{"formula": "lithium gallium sulfide", "sg": "Pca2_1", "xc": "PBEsol", "energy of formation [eV/atom]": -0.9}